Calculations on Pd6GeSi5 (No. 99) with SevenNet-l3i5 (machine-learned potential) yield an energy of formation of -0.4 eV per atom.
Calculations on InGe2SbTe5 (No. 156) with rev-vdW-DF2 yield an energy of formation of -0.1 eV per atom.
Calculations on InGa2N2Sb (P3m1) with WC (remark: doubtful: it includes the strain energy of another functional's geometry) yield an energy of formation of -0.3 eV per atom.
With SCAN, we obtain for Ag2AuSn (P3m1) (remark: doubtful: it includes the strain energy of another functional's geometry) an energy of formation of 0.1 eV per atom.
Calculations on ordered Sn0.5Ge0.5 (No. 186) with rev-vdW-DF2 yield an energy of formation of 0.1 eV per atom.
With PBE+U, we obtain for V2Cs2O3F2 (No. 12) an energy of formation of -2.6 eV per atom.
Calculations on Cd3SeTe2 (Imm2) with PBEsol yield an energy of formation of -0.4 eV per atom.
With PBE+U, we obtain for Eu2NdPt9 (R-3m) an energy of formation of -0.8 eV per atom.